Q: What does LDA give for HfPt2Se6 [C2/m] (remark: doubtful: it includes the strain energy of another functional's geometry)?
A: The heat of formation is -0.6 eV atom⁻¹.

Q: What does r²SCAN give for CaMgSb2 [I4/mmm]?
A: The frequency of the lowest Γ-point optical mode (negative values denote imaginary frequencies) is -100.7 1/cm.

Task: estimate the r²SCAN result for La2AsBi [R-3m].
Answer: mean density of states in a window of roughly ±0.4 eV centred on E_F 0.152 states/eV per atom

Task: estimate the CAM-B3LYP result for Sr3WO6 [C2/m].
Answer: computed energy gap 7.5 eV